DFT results

compound & space group & case & functional & remark & result \\
\hline
yttrium scandate (YScO$_{3}$) & P6$_{3}$cm, hexagonal & - & r2SCAN & - & calculated least direct gap 3.68 eV \\
TiNbN$_{2}$ & P6$_{3}$/mmc, hexagonal & - & PBEsol & - & bulk modulus 319 GPa \\
LaGaN2 & P212121 & - & an optimally tuned hybrid (PBE-based, with a spin-orbit correction) & - & calculated excess of the least direct gap over the band gap, by the optimally tuned hybrid 0.04 eV \\
AcSb2 & C2/m & - & r2SCAN+rVV10 & - & formation energy -1.00 eV/atom \\
CdGa$_{2}$SiN$_{4}$ & Pmn2$_{1}$, orthorhombic & temperature: 300 & Boltzmann equation in r2SCAN+rVV10 & - & mean lattice thermal conductivity in r2SCAN with dispersion forces at 300 K 39.5 W/(m K); lattice thermal conductivity in its worst direction at 300 K by the Boltzmann equation in r2SCAN 34.40 W/(m K); ratio of the best direction's lattice thermal conductivity to the worst's at 300 K by the Boltzmann equation in r2SCAN 1.26; mean width of the phonons, as a share of their frequency, at 300 K by the Boltzmann equation in r2SCAN 0.51 %; share of the lattice thermal conductivity that is tunnelling between modes at 300 K by the Boltzmann equation in r2SCAN 0.29 % \\
Pt$_{12}$Ga$_{3}$Sb & P4/mmm, tetragonal & - & r2SCAN & - & net magnetic moment 0.00 μB/atom \\
PaGe$_{3}$ & Pm$\bar{3}$m, cubic & - & r2SCAN & - & net magnetic moment 0.00 μB/atom \\
CaCo$_{3}$O(PO$_{4}$)$_{3}$ & P2$_{1}$/m, monoclinic & - & r2SCAN+U & - & largest atomic moment 3.02 μB; magnetisation 0.00 T \\
Pt$_{2}$TiO$_{6}$ & P4$_{2}$/mnm, tetragonal & - & r2SCAN, quasi-harmonic to first order & - & mean linear thermal expansion at 300 K by r2SCAN 3.3 10⁻⁶/K; mean linear thermal expansion from 300 to 1000 K by r2SCAN 4.7 10⁻⁶/K; mean Grüneisen parameter at 300 K by r2SCAN 0.90; thermal pressure coefficient at 300 K by r2SCAN 2.46 MPa/K \\
Ti$_{5}$N$_{2}$ & C2/c, monoclinic & - & r2SCAN & - & bulk modulus 183 GPa \\
Dy$_{6}$CdTiO$_{12}$ & Cm, monoclinic & (110) slab & r2SCAN & may be polar & surface energy 1.31 J/m2 \\
Cu6ZnGe2 & P-62m & (10-10) surface & r2SCAN & - & work function 4.58 eV \\